Calculated properties

cubic Ti4MgO8 (space group F-43m) by DFT-r2SCAN (remark: the magnetic order is undecided) → total magnetic moment per atom 0.00 μB per atom
tetragonal Cd2HgMgSe4 (space group I-42m) by HSEsol → total magnetic moment per atom 0.00 μB per atom